Calculated properties

Q: What does r2SCAN on r2SCAN+rVV10 geometries give for the reaction Si-N + CH3OH → Si-OCH3 + H-N of one molecule with one Si-N bond in amorphous SiOCN containing 11 atomic percent hydrogen (modeled as Si40O40N18C10H14) (at one Si–N bond (1.74 Å) chosen for its low-lying transition state, where the attacked Si has 1 O and 3 N neighbors and the leaving N has 3 Si, at 110° and 115° to the bond) (remark: barely checked against measurements; the glass is a bond-switching model; probably about 0.2 eV too low, to judge by coupled cluster on molecules; the attacked bond doesn't fully break)?
A: The transition-state energy relative to the gas-phase molecule and pristine glass is 0.41 eV and the barrier to reaction from the molecule's energetically most favourable state beside the bond is 0.86 eV.

Task: estimate the LAK on r2SCAN geometries result for an O atom (bonded to 2 In, 1 Ga and 1 Zn at 1.82 to 2.25 Å) in amorphous In-Ga-Zn-O (In:Ga:Zn = 5:1:6) (undefected host, quenched structure no. 6) (remark: such values missed their lab check; a learned potential made the glass).
Answer: ¹⁷O quadrupolar coupling constant C_Q 3.32 MHz

Task: estimate the RPBE//r2SCAN+rVV10 result for the etch step F2(g) → F (on a further Ge) + F (on a further Si), with the surface's Ge-Si parted (the first reaction of F2 near the Si-Ge back bond of (*Ge)SiF3; once the site has reacted with 2 F2) on 2×1-reconstructed Si0.5Ge0.5(100) surface, one F per dimer atom (near the site: one Ge atom starts bonded to Si at 2.36, Ge at 2.43, Ge at 2.44, Ge at 2.45 Å, 1.22 nm² cell) (remark: r2SCAN+rVV10 missed its lab check on barriers; another bond may react more easily; one random arrangement of the alloy; the saddle may be that of another motion).
Answer: activation barrier relative to the adsorbed state 0.19 eV, saddle-point energy relative to the separated reactants 0.31 eV, reverse barrier 6.68 eV and overall barrier (largest rise from any state to a later one) 0.31 eV

Task: estimate the r2SCAN meta-GGA result for an O atom (bonded to 1 In and 2 Ga; 3.17 Å from the defect) at interstitial H (charge +1; as a hydroxyl; nearest metals Ga at 2.4 Å, Ga at 2.5 Å, In at 3.0 Å, Ga at 3.2 Å and Ga at 3.3 Å) in amorphous InGaO_x (In/Ga = 1/2) (remark: such values missed their lab check; a learned potential made the glass; includes a lasting rearrangement of the glass).
Answer: ¹⁷O quadrupolar coupling constant C_Q 5.35 MHz and EFG asymmetry parameter η 0.35

Q: What does r2SCAN meta-GGA give for B on Si's site next to interstitial K in alpha-quartz SiO2 in P3221 (charge 0)?
A: The Si Bader charge (one atom, 4.2 Å from the defect center) is 3.23 e.

Task: estimate the harmonic transition-state theory on optB88-vdW//rev-vdW-DF2 result for the reaction Mo((CH3)3CN)2(N(CH3)2)2* → Mo(CH3C(CH2)(CH3)N)((CH3)3CN)(N(CH3)2)2* + H* on Mo(110) precovered with 5.7 CH3 per nm² (1.75 nm² cell) (remark: the same calculation in rev-vdW-DF2 missed its lab check on clean surfaces' barriers; getting through the layer probably has a higher barrier; may be too fast, as any rise to the separated fragments isn't counted).
Answer: log10 k_fwd (s⁻¹) at 200 °C -4.0, log10 k_fwd (s⁻¹) at 300 °C -2.4, log10 k_fwd (s⁻¹) at 400 °C -1.2 and base-10 logarithm of the reaction probability per incident gas molecule at 300 °C, if not blocked by the layer -11.9

Task: estimate the harmonic transition-state theory on r2SCAN+rVV10//rev-vdW-DF2 result for AlI3* → AlI2* + I* on F-precovered Al/Rh-terminated RhAl(110) (11.9 F/nm²) (A = 1.01 nm²) (remark: the same calculation in rev-vdW-DF2 missed its lab check on clean surfaces' barriers; the layer has a lower arrangement that the search missed; the saddle has no imaginary mode on a rigid slab; the surface itself rearranges; counts from the reactant's rearranged layer; may include a further rebuilding of the surface; any barrier to entering the layer is left out; may be too fast, as any rise to the separated fragments isn't counted).
Answer: base-10 logarithm of the reaction probability per incident gas molecule at 300 °C, if not blocked by the layer 0.0

Task: estimate the r2SCAN meta-GGA result for the Be(Ga)–Ca(Ga) center in wurtzite gallium nitride (net spin moment: 0 μB for charge 0, 1 μB for charge -1) (remark: one vibration describes it poorly; from an extrapolated curve; such barriers missed their lab check, and real ones can be far lower).
Answer: hole capture barrier Eb (classical, CCD, initial charge state q = -1) 0.41 eV

Q: What does rev-vdW-DF2 give for the reaction Ti(N(CH3)2)3(Cp)* → Ti(N(CH3)2)2(Cp)* + N(CH3)2* on Si-terminated C54-TiSi2(111) precovered with 8.8 Cl per nm² (A = 1.82 nm²) (remark: the surface itself rearranges; counts from the reactant's rearranged layer; the top may be too high, as its layer is in a higher form than the reactant's; may include a further rebuilding of the surface)?
A: The TS Ti···N distance (bond cleavage) is 2.96 Å, the absolute value of the transition-state imaginary frequency, frozen slab is 68 cm-1, the total net Bader charge of the adsorbed species in the TS geometry is 0.09 e and the E_ZPE(TS) − E_ZPE(IS) is 0.08 eV.

Q: What does HSE06 hybrid DFT give for the Ga(Zr)–V(O) center in monoclinic zirconium dioxide in P21/c, #14 (lowest-energy configuration for each charge state) (remark: the supercell may bias an open shell's anisotropy; not checked against measurements)?
A: The linear strain dependence of the formation energy under in-plane biaxial tension on (001), defect charge +2, Fermi level pinned at the valence band edge is 88 meV/% and the slope of defect formation energy vs. tensile strain, uniaxial stress along [100], charge +2, Fermi level at the valence band edge is 46 meV/%.

Q: What does r2SCAN+rVV10 give for the reaction 1/2 Cl2(g) → Cl(surface) on initially bare Ta(110), after adsorbing 19.6 Cl per nm² (0.92 nm² cell) (remark: this method missed its lab check; a rebuilt layer, which a real surface needn't reach)?
A: The cumulative average reaction energy up to this coverage, starting from zero is -2.33 eV and the mean reaction energy between 13.0 nm⁻² and this coverage is -1.13 eV.

Task: estimate the LAK on r2SCAN geometries result for an In atom (bonded to 5 O at 2.03 to 2.35 Å) (the higher in coupling of 2 such) in amorphous In-Ga-Zn-O (In:Ga:Zn = 3:1:1) (undefected host, quenched structure no. 7) (remark: such values missed their lab check, which had only other elements; a learned potential made the glass).
Answer: C_Q (e²qQ/h) of ¹¹⁵In 271 MHz

Q: What does HSE06+D3(BJ)//r2SCAN+rVV10 give for a 2-atom Cu cluster on bare Si(100), with buckled dimers (p(2×2)) (lowest form found, unreacted with the surface) (remark: the same calculation in r2SCAN+rVV10 missed its lab check; may include a change of the surface itself; an atom lies within the surface; includes the cost of raising sunken adatoms to the surface; the intact adatom is only metastable)?
A: The −E_form per atom of the adsorbed cluster, relative to isolated adatoms (positive = stable) is 0.18 eV and the adatom detachment energy (one atom, final state an isolated adatom) is 0.36 eV.

Task: estimate the PBEsol ΔSCF on r2SCAN+rVV10 geometries result for a surface Hf atom (bonded to 6 O, and to F of the adsorbate; 1.1 Å below the adsorbate-free surface's top heavy atom) beside reacted MoF6 (split into F5MoO (with O from the slab, on Hf) and F (on Hf)) on hydroxylated monoclinic HfO2 (001) facet with 7.6 μ-OH groups per nm² (coverage = 0.95/nm2) (remark: its lab check passed, but had no case like this; other products may be lower; less sure for a transition metal in a compound).
Answer: ΔBE(Hf 4f7/2) vs. the substrate peak 0.01 eV

Task: estimate the r2SCAN meta-GGA result for a Ga atom (bonded to 5 O; to 6 O without the defect; 3.30 Å from the defect) at interstitial H (charge +1; as a hydroxyl; nearest metals Ga at 2.3 Å, Ga at 2.5 Å, In at 2.7 Å, In at 2.8 Å and Ga at 3.3 Å) in amorphous InGaO_x (In/Ga = 1/1) (remark: such values missed their lab check; a learned potential made the glass; includes a lasting rearrangement of the glass; the sign means little, as η is near 1).
Answer: ⁷¹Ga C_Q -20.3 MHz and EFG asymmetry parameter η 0.99

Q: What does HSE06 hybrid DFT give for a-In-Ga-Zn-O (In:Ga:Zn = 4:1:1) containing an O_i defect (at a site where it rests at charge 0 as a peroxide ion, with O bonded to In at 2.32 Å, In at 2.35 Å, Zn at 2.49 Å, and O bonded to In at 2.24 Å, In at 2.27 Å, In at 2.62 Å) (remark: a learned potential made the glass; not checked against measurements, and a related check on crystals missed; a single hole may be bound too weakly; one site in one model; includes a lasting rearrangement of the glass)?
A: The (-/2-) charge transition level below the CBM is 1.16 eV and the (-/2-) charge transition level above the VBM is 1.13 eV.

Task: estimate the RPBE//rev-vdW-DF2 result for the elementary step Ni(CH3)Cl(ads) + H(ads) → NiCl(ads) + CH4(ads) on the Al-terminated (100) surface of NiAl (remark: this method puts whole depositions too far uphill).
Answer: surface reaction energy ΔE, each adsorbate in its own cell 0.13 eV

Task: estimate the HSE06 hybrid DFT result for a C vacancy near the interface of SiO2 on the polar faces of 4H-SiC (model 3) (0.7 Å into the 4H-SiC from interface 2, the C face, (000-1), of 4H-SiC against SiO2, at a site bonded to 4 Si) (remark: one site in one model; this method missed its lab check).
Answer: isotropic hyperfine coupling constant A_iso of the 29Si nucleus with the most spin density, charge state +1 -357.8 MHz

Q: What does r2SCAN+rVV10 give for the reaction H(surface) + HBr(g) → Br(surface) + H2(g) on 4H-SiC(000-1):H (1 ML H on the top C layer) after substitution of 12.2 H nm⁻² by Br (cell area 0.98 nm²) (remark: this method missed its lab check on metals; a rebuilt layer, which a real surface needn't reach; on the hexagonally stacked one of this polytype's two terraces)?
A: The cumulative average reaction energy up to this coverage, starting from zero is 1.36 eV and the mean reaction energy between 9.2 nm⁻² and this coverage is 1.49 eV.

Q: What does PW6B95-D3(BJ)//ωB97X-D3(BJ) give for the abstraction reaction Sn(CH3)4 + NH2 → Sn(CH2)(CH3)3 + NH3 in the gas phase?
A: The 298 K reaction enthalpy is -17.0 kJ mol⁻¹.

Task: estimate the RPBE//r2SCAN+rVV10 result for the reaction Sn(NMe2)4 → Sn(NMe2)3* + NMe2* (dissociative adsorption) on bare (10-10)-oriented wurtzite ZnO substrate (surface supercell of 1.34 nm²) (remark: not checked against measurements).
Answer: adsorption energy before reaction (negative if bound) -0.58 eV and ΔE_rxn from the separated reactants to the product, at the most favourable site found -0.91 eV

Q: What does r2SCAN+rVV10 on rev-vdW-DF2 geometries give for an ordered monolayer of the thiol C11H24OS (R-SH → RS* + ½ H2, R = 11-hydroxyundecyl) on clean silver (111) surface (4.63 molecules/nm², 1 per cell) (remark: this kind of calculation missed its lab check; without the metal adatoms that real thiolates bind; such changes were mostly too negative)?
A: The work function difference (coated minus uncoated) is -0.15 eV.

Q: What does PBEsol ΔSCF on r2SCAN+rVV10 geometries give for an O atom (bonded to C and Hf; O-C 1.41 Å, O-Hf 1.99 Å; one of 2 alike) of intact adsorbed Hf(OiPr)4 on amorphous Al2O3 with 7.2 OH groups/nm² (coverage = 0.45/nm2) (remark: its lab check passed, but had no case like this; one small patch, and a learned potential made the glass; the surface is metastable, as it has a lower form)?
A: The O 1s binding energy (referenced to the vacuum level of the adsorbate-free surface, calibrated to one measured line) is 535.41 eV and the ΔBE(O 1s) vs. the substrate peak is -0.63 eV.

Task: estimate the ωB97M-V//ωB97X-D3(BJ) result for the exchange reaction VOCl3(g) + SiH2Cl2(g) → VH(O)Cl2(g) + SiHCl3(g) (remark: not checked against measurements).
Answer: 298 K reaction enthalpy 24.4 kJ mol⁻¹, reaction Gibbs energy ΔrG at 100 °C and 1 bar 20.5 kJ mol⁻¹, reaction Gibbs energy ΔrG at 200 °C and 1 bar 19.4 kJ mol⁻¹, reaction Gibbs energy ΔrG at 300 °C and 1 bar 18.3 kJ mol⁻¹ and reaction Gibbs energy ΔrG at 400 °C and 1 bar 17.1 kJ mol⁻¹